Calculated properties

| Crystal | Space group | Method | Nearest-neighbour Sn–F distance [Å] | Nearest-neighbour Y–F distance [Å] |
|---|---|---|---|---|
| SnYF7 | P2_1 | r2SCAN meta-GGA | 1.96 | 2.16 |